Computed values

A neutral Ag vacancy (site 1 of 4) in Ag5Al3 in P-4m2 (32-atom cell) was studied in GGA-PBEsol, where its density of states within about 0.4 eV of the Fermi level equals 0.266 states/eV per atom.
Within r²SCAN, In substituting for Cr in C15 NbCr2 in Fd-3m (1 in 16) is found to have a density of states within about 0.4 eV of the Fermi level of 0.883 states/eV per atom.
CuNi2Ru in R3m, rhombohedral was studied in r²SCAN, where its formation energy equals 0.2 eV per atom.
BrCaO in C2/m, monoclinic was studied in LDA (remark: doubtful: it includes the strain energy of another functional's geometry), where its formation energy equals -2.3 eV per atom.
Ge2HfNi in P4/nmm, tetragonal was studied in GGA-PBEsol, where its theoretical band gap equals 0.0 eV.
Cr incorporated on the Fe sublattice (Cr_Fe) in AlFe2Mn in I4/mmm, tetragonal (1 of 16 replaced) was studied in GGA-PBEsol (remark: doubtful: the moment doesn't fit the electron count, so bands are partly filled on this k-mesh), where its net spin moment of the cell equals 1.883 μB and its largest spin moment on one atom equals 2.164 μB.
Within r2SCAN+D3(BJ), As substituting for Bi in Ca2ScBiO6 in P21/c (1 in 4) is found to have a substitution energy of -1.4 eV.
Sr2SbBr in R-3m was studied in HSE, where its lattice constant a equals 4.803 Å, its lattice constant c equals 22.41 Å, its density equals 4.194 g/cm³, its mean distance to the nearest neighbour equals 3.293 Å and its shortest distance between two atoms equals 3.239 Å.